Calculated properties

- C14H12N2O4 (P-1): PBEsol+D3(BJ) calculated smallest direct gap 2.806 eV
- Co2 Ir3 W1 (C2/m): PBEsol+DMFT calculated band gap 0.00 eV
- Al1 Cu6 Pt1 (P-6m2): PBEsol formation energy -0.16 eV/atom
- In4 O3 (I4/mmm): WC formation energy -0.80 eV/atom